First-principles data

Crystal & Space group & Functional & Result \\
\hline
Hf1 Sc2 Zn1 & P4/mmm, no. 123 & PET-MAD-S 1.6 (machine-learned potential) & single-crystal elastic constant C44 60.39 GPa; Poisson's ratio (Voigt–Reuss–Hill average) 0.264; isotropic aggregate V$_{P}$ 4.287 km/s; shear sound speed (polycrystalline) 2.429 km/s; θ$_{D}$ from elastic constants 291.5 K \\
Br6 K2 Lu1 Rb1 & R3, no. 146 & MACE-MPA-0 (machine-learned potential) & single-crystal elastic constant C44 5.16 GPa; Poisson's ratio (Voigt–Reuss–Hill average) 0.337; isotropic aggregate V$_{P}$ 2.272 km/s; shear sound speed (polycrystalline) 1.128 km/s; θ$_{D}$ from elastic constants 109.2 K \\
In8 N5 P3 & P3m1, no. 156 & PET-OMat-S (machine-learned potential) & single-crystal elastic constant C44 32.18 GPa; Poisson's ratio (Voigt–Reuss–Hill average) 0.312; empirically estimated Vickers hardness 5.452 GPa; isotropic aggregate V$_{P}$ 4.803 km/s; shear sound speed (polycrystalline) 2.509 km/s; θ$_{D}$ from elastic constants 310.1 K \\
Bi1 In1 Te2 & R-3m, no. 166 & rev-vdW-DF2 & single-crystal elastic constant C44 33.86 GPa; Poisson's ratio (Voigt–Reuss–Hill average) 0.228; isotropic aggregate V$_{P}$ 2.920 km/s; shear sound speed (polycrystalline) 1.733 km/s; θ$_{D}$ from elastic constants 175.1 K \\
Pt1 Te1 Y2 & R-3m, no. 166 & SevenNet-0 (machine-learned potential) & single-crystal elastic constant C44 31.31 GPa; Poisson's ratio (Voigt–Reuss–Hill average) 0.339; isotropic aggregate V$_{P}$ 3.706 km/s; shear sound speed (polycrystalline) 1.827 km/s; θ$_{D}$ from elastic constants 200.4 K \\
Ag1 In1 Mg1 Pt1 & F-43m, no. 216 & GGA-PBEsol & single-crystal elastic constant C44 66.16 GPa; free-carrier plasma energy averaged over all directions 7.757 eV; direction-averaged ρλ 9.567 10⁻¹⁶ Ω m²; Poisson's ratio (Voigt–Reuss–Hill average) 0.379 \\
ordered ZnSe$_{0.25}$Te$_{0.75}$ & I-42m, no. 121 & PET-OMAD-S (machine-learned potential) & single-crystal elastic constant C44 32.19 GPa; Poisson's ratio (Voigt–Reuss–Hill average) 0.300; isotropic aggregate V$_{P}$ 3.832 km/s; shear sound speed (polycrystalline) 2.047 km/s; θ$_{D}$ from elastic constants 228.3 K \\
In2Ga2BAs5 & I-4m2 & LDA & single-crystal elastic constant C44 48.63 GPa; Poisson's ratio (Voigt–Reuss–Hill average) 0.280; empirically estimated Vickers hardness 5.735 GPa; isotropic aggregate V$_{P}$ 4.695 km/s; shear sound speed (polycrystalline) 2.596 km/s; θ$_{D}$ from elastic constants 306.3 K \\
Fe1 Mn1 Ru4 Zr2 & I4/mmm, no. 139 & PET-OMat-S (machine-learned potential) & single-crystal elastic constant C44 95.19 GPa; Poisson's ratio (Voigt–Reuss–Hill average) 0.307; isotropic aggregate V$_{P}$ 5.709 km/s; shear sound speed (polycrystalline) 3.014 km/s; θ$_{D}$ from elastic constants 402.6 K \\
Ge8 Pb1 Sn3 & P3m1, no. 156 & MACE-MPA-0 (machine-learned potential) & single-crystal elastic constant C44 22.31 GPa; Poisson's ratio (Voigt–Reuss–Hill average) 0.301; isotropic aggregate V$_{P}$ 3.895 km/s; shear sound speed (polycrystalline) 2.078 km/s; θ$_{D}$ from elastic constants 228.6 K \\
As1 Ni3 Zn2 & R-3m, no. 166 & MACE-MPA-0 (machine-learned potential) & single-crystal elastic constant C44 52.38 GPa; Poisson's ratio (Voigt–Reuss–Hill average) 0.326; isotropic aggregate V$_{P}$ 4.840 km/s; shear sound speed (polycrystalline) 2.459 km/s; θ$_{D}$ from elastic constants 348.3 K \\
Hf1 Ir2 Sc2 & P-3m1, no. 164 & PET-MAD-S 1.6 (machine-learned potential) & single-crystal elastic constant C44 59.74 GPa; Poisson's ratio (Voigt–Reuss–Hill average) 0.339; isotropic aggregate V$_{P}$ 4.160 km/s; shear sound speed (polycrystalline) 2.051 km/s; θ$_{D}$ from elastic constants 253.3 K \\
Cu2 Hg1 Se4 Si1 & I-42m, no. 121 & PET-OMAD-S (machine-learned potential) & single-crystal elastic constant C44 32.71 GPa; Poisson's ratio (Voigt–Reuss–Hill average) 0.346; isotropic aggregate V$_{P}$ 3.923 km/s; shear sound speed (polycrystalline) 1.903 km/s; θ$_{D}$ from elastic constants 227.1 K \\
half-Heusler TiRhSb & - & GGA-PBEsol & single-crystal elastic constant C44 65.31 GPa; Poisson's ratio (Voigt–Reuss–Hill average) 0.329; isotropic aggregate V$_{P}$ 5.425 km/s; shear sound speed (polycrystalline) 2.737 km/s; θ$_{D}$ from elastic constants 344.8 K \\
Be1 Cd1 Se4 Zn2 & R3m, no. 160 & SevenNet-0 (machine-learned potential) & single-crystal elastic constant C44 17.20 GPa; Poisson's ratio (Voigt–Reuss–Hill average) 0.345; isotropic aggregate V$_{P}$ 4.120 km/s; shear sound speed (polycrystalline) 2.002 km/s; θ$_{D}$ from elastic constants 234.0 K \\
C3 Nb1 Ru2 W3 & P3m1, no. 156 & PET-MAD-S 1.6 (machine-learned potential) & single-crystal elastic constant C44 80.53 GPa; Poisson's ratio (Voigt–Reuss–Hill average) 0.364; isotropic aggregate V$_{P}$ 5.365 km/s; shear sound speed (polycrystalline) 2.482 km/s; θ$_{D}$ from elastic constants 358.8 K \\
Ca4 H1 I1 N2 & R-3m, no. 166 & PET-MAD-S 1.6+D3(BJ) (machine-learned potential) & single-crystal elastic constant C44 35.53 GPa; Poisson's ratio (Voigt–Reuss–Hill average) 0.194; isotropic aggregate V$_{P}$ 5.534 km/s; shear sound speed (polycrystalline) 3.410 km/s; θ$_{D}$ from elastic constants 420.9 K \\
Au1 Cu2 Ni1 & R3m, no. 160 & PET-OMat-S (machine-learned potential) & single-crystal elastic constant C44 43.77 GPa; Poisson's ratio (Voigt–Reuss–Hill average) 0.363; isotropic aggregate V$_{P}$ 4.231 km/s; shear sound speed (polycrystalline) 1.960 km/s; θ$_{D}$ from elastic constants 277.1 K \\
As1 Au1 Sn1 & R3m, no. 160 & PET-OMat-S (machine-learned potential) & single-crystal elastic constant C44 8.65 GPa; Poisson's ratio (Voigt–Reuss–Hill average) 0.310 \\
Hf1 Sb1 Ti1 & I4mm, no. 107 & MACE-MPA-0 (machine-learned potential) & single-crystal elastic constant C44 82.76 GPa; Poisson's ratio (Voigt–Reuss–Hill average) 0.280; isotropic aggregate V$_{P}$ 4.801 km/s; shear sound speed (polycrystalline) 2.652 km/s; θ$_{D}$ from elastic constants 325.7 K \\
Ir5Cd & P4/mmm & PET-OMat-S (machine-learned potential) & single-crystal elastic constant C44 96.74 GPa; Poisson's ratio (Voigt–Reuss–Hill average) 0.293; isotropic aggregate V$_{P}$ 4.599 km/s; shear sound speed (polycrystalline) 2.488 km/s; θ$_{D}$ from elastic constants 332.7 K \\
Cu3 Si2 Sr1 & P6/mmm, no. 191 & SevenNet-0 (machine-learned potential) & single-crystal elastic constant C44 33.95 GPa; Poisson's ratio (Voigt–Reuss–Hill average) 0.368; isotropic aggregate V$_{P}$ 5.079 km/s; shear sound speed (polycrystalline) 2.319 km/s; θ$_{D}$ from elastic constants 306.8 K \\
F6 In1 P1 V1 & P3, no. 143 & GGA-PBEsol & single-crystal elastic constant C44 0.45 GPa; maximum site-projected spin moment 2.213 μ_B; Poisson's ratio (Voigt–Reuss–Hill average) 0.253 \\
Ge2 Ir1 La1 Mg1 & I-4m2, no. 119 & PET-MAD-S 1.6 (machine-learned potential) & single-crystal elastic constant C44 57.98 GPa; Poisson's ratio (Voigt–Reuss–Hill average) 0.309; isotropic aggregate V$_{P}$ 4.164 km/s; shear sound speed (polycrystalline) 2.188 km/s; θ$_{D}$ from elastic constants 270.1 K \\
Ni2 P1 & Fm-3m, no. 225 & r²SCAN & single-crystal elastic constant C44 87.83 GPa; Poisson's ratio (Voigt–Reuss–Hill average) 0.353; isotropic aggregate V$_{P}$ 6.378 km/s; shear sound speed (polycrystalline) 3.043 km/s; θ$_{D}$ from elastic constants 448.5 K \\
Hf1 N3 Nb1 Zr1 & P-6m2, no. 187 & PET-MAD-S 1.6 (machine-learned potential) & single-crystal elastic constant C44 158.8 GPa; Poisson's ratio (Voigt–Reuss–Hill average) 0.201; isotropic aggregate V$_{P}$ 6.947 km/s; shear sound speed (polycrystalline) 4.250 km/s; θ$_{D}$ from elastic constants 621.2 K \\
ordered BeCd$_{0.5}$Zn$_{0.5}$Te$_{2}$ & I-4, no. 82 & PET-OMAD-S (machine-learned potential) & single-crystal elastic constant C44 33.25 GPa; Poisson's ratio (Voigt–Reuss–Hill average) 0.287; isotropic aggregate V$_{P}$ 3.870 km/s; shear sound speed (polycrystalline) 2.116 km/s; θ$_{D}$ from elastic constants 236.7 K \\
RbLiCdSe2 & I-4m2 & PET-MAD-S 1.6+D3(BJ) (machine-learned potential) & single-crystal elastic constant C44 10.00 GPa; Poisson's ratio (Voigt–Reuss–Hill average) 0.260; isotropic aggregate V$_{P}$ 3.121 km/s; shear sound speed (polycrystalline) 1.776 km/s; θ$_{D}$ from elastic constants 197.9 K \\
Mg2 Nb1 Pd3 & P4/mmm, no. 123 & MACE-MPA-0 (machine-learned potential) & single-crystal elastic constant C44 73.60 GPa; Poisson's ratio (Voigt–Reuss–Hill average) 0.303; isotropic aggregate V$_{P}$ 4.903 km/s; shear sound speed (polycrystalline) 2.606 km/s; θ$_{D}$ from elastic constants 342.9 K \\
Au1 Cl1 O2 Sr2 & R-3m, no. 166 & MACE-MPA-0 (machine-learned potential) & single-crystal elastic constant C44 6.20 GPa; Poisson's ratio (Voigt–Reuss–Hill average) 0.380; isotropic aggregate V$_{P}$ 3.402 km/s; shear sound speed (polycrystalline) 1.499 km/s; θ$_{D}$ from elastic constants 177.8 K \\
Nb1 O12 Y6 & R-3, no. 148 & MACE-MPA-0 (machine-learned potential) & single-crystal elastic constant C44 61.10 GPa; Poisson's ratio (Voigt–Reuss–Hill average) 0.306; isotropic aggregate V$_{P}$ 6.665 km/s; shear sound speed (polycrystalline) 3.523 km/s; θ$_{D}$ from elastic constants 486.5 K \\
Nb4Mn & I4/m & PET-OMat-S (machine-learned potential) & single-crystal elastic constant C44 15.81 GPa; Poisson's ratio (Voigt–Reuss–Hill average) 0.425; isotropic aggregate V$_{P}$ 5.069 km/s; shear sound speed (polycrystalline) 1.828 km/s; θ$_{D}$ from elastic constants 240.9 K \\